DFT results

r2SCAN run on beta-Ga2O3 (C2/m), Ni on Ga's site, on the Ga site with 6 O neighbours at a mean 2.00 Å, net spin 1 μB at charge 0 and 2 μB at charge -1 finished: configuration coordinate displacement ΔQ for the 0/-1 transition = 1.72 amu^½ Å, largest single-atom relaxation between charge states 0 and -1 = 0.17 Å
PBEsol run on β-Si3N4(0001) with 6.0 NH2 and 6.0 NH per nm², band of the antisymmetric N-H stretch of weakly hydrogen-bonded NH2 bonded to Si (5 modes per cell) at the reacting site before the step N-H* + Hf(NMe2)4 → N-Hf(NMe2)3* + HNMe2, 1.5 nm² cell (remark: not checked against measurements) finished: integrated IR absorption intensity per cell, polarised along the surface normal = 38 km/mol
transition-state theory on optB88-vdW//r2SCAN+rVV10 run on a-Al2O3 with an OH site density of 7.2 sites/nm², bis(ethylbenzene)molybdenum adsorbed on a full inhibitor layer of aniline (bound by aniline + OH* → C6H6N* + H2O; 4.5 per nm²), surface cell area 1.11 nm² (remark: not checked against measurements; crowded by its periodic images; one patch of a glass that a learned potential made; the slab has a lower form; with estimated vibrations) finished: activation energy of non-dissociative desorption at 250 °C (Arrhenius) = 0.88 eV, log10(k_des/s⁻¹) for molecular desorption at 150 °C = 8.0, log10(k_des/s⁻¹) for molecular desorption at 250 °C = 10.0, log10(k_des/s⁻¹) for molecular desorption at 350 °C = 11.3
DD-r2SCAN run on 4H-silicon carbide, Ag-on-Si substitution, at the h site of Si, total magnetic moment 3 μ_B for q = 0 and 2 μ_B for q = -1 (remark: the spin is unsure; such values missed their lab check) finished: reorganisation energy λ for q = 0, starting at the q = -1 equilibrium geometry = 0.27 eV, Huang–Rhys S of the final charge state 0 after a vertical transition at the geometry of charge state -1 = 4.3, ħω_eff, charge state q = 0, along the 0/-1 configuration coordinate = 51 meV, reorganisation energy λ for q = -1, starting at the q = 0 equilibrium geometry = 0.27 eV, Huang–Rhys S of the final charge state -1 after a vertical transition at the geometry of charge state 0 = 4.2, ħω_eff, charge state q = -1, along the 0/-1 configuration coordinate = 53 meV
B2GP-PLYP-D3(BJ)//ωB97X-D3(BJ) run on gaseous P(tBu)Cl2, name: (tert-butyl)dichlorophosphine (remark: not checked against measurements) finished: ionization energy (adiabatic) = 8.58 eV, adiabatic electron affinity EA_ad = 0.78 eV, vertical detachment energy (VDE) of the anion = 2.68 eV
r2SCAN+rVV10 run on antiparallel bilayer of BN with its upper layer shifted 1/6 of the cell's long diagonal from Ab Ac stacking, sites lettered from the bottom, anions in capitals, Ab Ba is at 1/3 (remark: not checked against measurements) finished: energy relative to Ab Ba stacking = 13.46 meV per unit cell, vertical distance between the nearest atomic planes of adjacent layers = 3.427 Å
LAK ΔSCF on r2SCAN geometries run on m-phase ZrO2(010) film between TiN(001) contacts with 5.5 added oxygen atoms per square nanometer, O atom (bonded to 1 Ti at 1.98 Å and 2 Zr at 2.04 to 2.17 Å; 2.5 Å from the defect's centre; 1.9 Å into the monoclinic ZrO2(010) from the electrode's outer plane) at an O vacancy (2.0 Å into the monoclinic ZrO2(010) from the electrode's outer plane) in a stack (remark: atoms' shifts narrowly missed their lab check; one small model of the interface; includes a wider rearrangement of the stack; atoms move off their sites; the defect has rebonded away from its first site; the shift's zero is unsure by a few tenths of an eV) finished: O 1s core-level shift relative to the mean binding energy 3 to 5.5 Å from the metal in defect-free monoclinic ZrO2(010) = -0.07 eV
r2SCAN run on In2O3 with an amorphous structure, O atom (bonded to 4 In; 3.27 Å from the defect) at an O vacancy (charge +2; the missing O was bonded to 3 In; nearest metals In at 2.5 Å, In at 2.7 Å, In at 2.8 Å, In at 2.9 Å and In at 3.6 Å) (remark: such values missed their lab check; a learned potential made the glass) finished: oxygen-17 quadrupolar coupling C_Q = -2.14 MHz, EFG asymmetry parameter η = 0.34
binary-encounter-Bethe (BEB) theory on Hartree-Fock orbitals with an ωB97M-V threshold run on gaseous SnHCl, name: chlorohydridotin finished: peak electron-impact total ionization cross section (TICS) = 8.10 Å²
r2SCAN run on polar orthorhombic (Pca21) HfO2 with Zr on 50% of the cation sites, with the dopants filling adjacent cation planes in turn, normal to the polar phase's a axis, stress-free, Hf16Zr16O64 cell, uniform polarization reversal through the tetragonal structure (remark: not checked against measurements) finished: transition-state energy for polarization switching, relative to the initial polar state = 60.4 meV per formula unit, energy of the switched state relative to the initial state, with the dopant sites unchanged = 0.0 meV per formula unit, ferroelectric polarization Ps along c, half of the total reversal 2P_s = 52.1 μC/cm²
PBE0-D3(BJ)//ωB97X-D3(BJ) run on protonolysis reaction In(CH3)3(g) + HCl(g) → In(CH3)2Cl(g) + CH4(g) finished: molar reaction enthalpy ΔrH at T = 298 K = -164.9 kJ/mol
LAK on r2SCAN geometries run on amorphous In-Ga-Zn-O (In:Ga:Zn = 1:1:2), O atom (neighbours Ga at 1.87 Å (which has 4 O), Zn at 1.91 Å (4 O), Ga at 2.01 Å (5 O); 3.15 Å from the defect) at an O vacancy (charge +1; the missing O was bonded to 1 In and 2 Zn; nearest metals Zn at 1.7 Å, Zn at 2.2 Å, In at 2.2 Å, Zn at 2.8 Å and In at 3.2 Å) (remark: a learned potential made the glass; it may ionize in a larger cell; this form is never the stable one in HSE06) finished: site-projected s spin magnetisation (PAW sphere) = 0.003 electrons, l = 1 projected spin population in the atom's PAW augmentation sphere = 0.025 electrons
ωB97X-D3(BJ) run on gaseous Cu(N(CH3)2) finished: magnitude of the dipole moment = 3.36 D
r2SCAN run on wurtzite AlN with Sc on 45.8% of the cation sites, stress-free, one quasi-random Al26Sc22N48 cell finished: lattice parameter a = 3.338 Å, c lattice parameter = 4.961 Å
r2SCAN + harmonic transition-state theory run on near-interface V_O, a-Al2O3 on bixbyite In2O3(001), 4.7 Å into the bixbyite In2O3 from interface 1, total charge 0, reaction: the O vacancy + H2 → 2 H on its cations (remark: one path at one site in one model; an end point may not be fully relaxed; only H's modes are counted; no tunnelling; not checked against measurements) finished: kr,H/kr,D at 125 °C = 2.1, kr,H/kr,D at 400 °C = 1.7
ωB97M-V/SMD//B3LYP-D4 with no outer waters run on aqueous [Cd(OH)2(H2O)3], distorted square pyramidal, singlet finished: intrinsic atomic orbital partial charge on cadmium = 1.53 e, mean IAO fragment charge per aquo ligand = 0.04 e, average intrinsic atomic orbital (IAO) charge per OH ligand = -0.82 e, most positive H atomic charge (IAO) = 0.425 e